DFT results

[r2SCAN on HSE06 geometries] HfO2 in Pca21, Ta incorporated on the Hf sublattice, charge -2, spin 1/2, about C1 symmetry, nucleus: Hf with 7 O at 2.04 to 2.24 Å, 3.38 Å from the atom with the most spin (remark: this charge is never the stable one; the electron may be partly the host's own): ∫(ρ↑ − ρ↓) dV over the atom's Voronoi cell = 0.011 electrons